First-principles data

Task: estimate the HSE06 result for a Si dangling bond (backed by three C) with N in place of the Si near the interface of SiO2 on the polar faces of 4H-SiC (0.8 Å into the 4H-SiC from interface 1, the Si face, (0001), of 4H-SiC against SiO2) (remark: one site in one model; this method missed its lab check).
Answer: defect level (+1/0) above E_V of 4H-SiC 0.84 eV

Task: estimate the HSE06 on r²SCAN geometries result for an O atom (bonded to 3 In and 1 Zn; to 3 In without the defect; 3.30 Å from the defect) at interstitial H (charge -1; as a hydroxyl; nearest metals Ga at 2.3 Å, In at 2.4 Å, In at 2.6 Å, Zn at 2.7 Å and In at 2.7 Å) in a-In–Ga–Zn–O with cation ratio In:Ga:Zn = 4:1:1 (remark: such values missed their lab check; a learned potential made the glass; metals trap two of the electrons, and in HSE06 such forms are almost never as stable as charge +1).
Answer: ¹⁷O quadrupolar coupling constant C_Q -3.14 MHz

Task: estimate the r²SCAN+rVV10//rev-vdW-DF2 result for the (021) surface plane of orthorhombic scandium monosilicide (Cmcm) (outer planes as cut: Sc/Sc/Si/Si at depths of 0.0/0.2/1.3/1.8 Å, axes: 4.0 × 9.9 × 3.7 Å) (remark: not checked against measurements).
Answer: γ_surf (at mid-range chemical potentials) 2.1 J/m²

Q: What does r2SCAN give for RhAl (CsCl prototype), Σ3 (112)[1-10] symmetric tilt grain boundary, Mn on Rh site (most stable solute configuration, Γ = 1/0.87 atoms/nm²)?
A: The minimum Mn-Rh distance from the solute is 2.58 Å, the minimum Mn-Al distance from the solute is 2.62 Å, the Bader charge on the Mn solute atom is 0.22 e, the magnetic moment of the Mn solute (Hirshfeld) is 3.67 μB and the Voronoi atomic volume of segregated Mn is 14.3 Å^3.

Task: estimate the LAK ΔSCF on r²SCAN geometries result for an O atom (bonded to 3 Hf at 2.00 to 2.12 Å; 3.4 Å into the monoclinic HfO2(001) from the electrode's outer plane) in a stack of (001)-oriented monoclinic HfO2 between (001)-oriented TaN electrodes (remark: atoms' shifts narrowly missed their lab check; one small model of the interface; the stack has a lower, rebuilt form; the oxide's binding energies are probably too high).
Answer: XPS binding energy of O 1s with respect to the Fermi level, calibrated to a single experimental line 531.28 eV

Task: estimate the r²SCAN+rVV10 result for the reaction F(g) → F(surface) on initially bare InP(110), after adsorbing 12.2 F per nm² (1.47 nm² cell) (remark: this method missed its lab check on metals; a rebuilt layer, which a real surface needn't reach).
Answer: mean energy change of the reaction on going from zero to this coverage -4.40 eV

Q: What does rev-vdW-DF2 give for BO* dissociation to B* and O* on the Ru(0001) surface?
A: The B-O bond length in the transition state (breaking bond) is 2.07 Å, the abs(ν_imag) at the TS, rigid slab is 389 cm⁻¹, the net atomic Bader charges summed over the adsorbate in the transition state is -0.63 e and the zero-point energy contribution to the forward activation barrier is -0.04 eV.

Q: What does DD-RSH-CAM give for interstitial B in zinc-blende GaSb (F-43m) (remark: a lower state may be missing; this method missed its lab check)?
A: The lowest stable defect charge state is -1 e.

Q: What does r²SCAN+rVV10 give for RuCp2 adsorbed on a free sheet of graphene (adsorbed without dissociation, 0.77/nm²)?
A: The E_def,surf is 0.00 eV, the adsorbate deformation energy is 0.00 eV, the interaction energy of the deformed adsorbate and surface is -0.48 eV and the non-local dispersion part of the adsorption energy is -0.35 eV.

Q: What does HSE06 on r²SCAN geometries give for an O atom (bonded to 2 Ga and 1 Zn; 1.91 Å from the defect) at interstitial H (charge +1; as a hydroxyl; nearest metals In at 2.6 Å, Ga at 2.7 Å, Zn at 2.7 Å, Zn at 2.8 Å and Ga at 3.0 Å) in amorphous-phase InGaZnO4 (remark: such values missed their lab check; a learned potential made the glass)?
A: The ¹⁷O quadrupolar coupling constant C_Q is 4.43 MHz.

Q: What does TASK on r²SCAN geometries give for InP (F-43m) with Ge replacing 3.12% of the In atoms (6.1×10²⁰ cm⁻³) (periodically repeated neutral impurity, at the pure host's r2SCAN+rVV10 lattice constants, SOC not included) (remark: not checked against measurements; its carriers are neither clearly free nor bound)?
A: The change in VBM energy due to doping, with the host atom cores as reference is -0.029 eV, the spectral weight retained by the valence band edge is 99 %, the projection of the VBM state onto Ge is 0.3 % and the minority-spin VBM minus majority-spin VBM is 0.016 eV.

Task: estimate the transition-state theory on ωB97M-V//r²SCAN+rVV10 result for the reaction O-H* + Ru(tmm)(CO)3 → O-Ru(CO)3(tmm·H)* (Ru(tmm)(CO)3 = tricarbonyl(trimethylenemethane)ruthenium) at a full inhibitor layer of (dimethylamino)trimethylsilane (bound by SiMe3(NMe2) + H* → SiC3H9* + C2H7N; 3.0 per nm²) on m-ZrO2(-111) hydroxylated with 4.5 bridging OH nm⁻² (lateral cell area 1.33 nm², under 10 Pa of gas) (remark: not checked against measurements; from a constrained structure, not a true saddle; with estimated vibrations).
Answer: log k (base 10, k in s⁻¹) for the surface reaction from the adsorbed state at 250 °C -27.9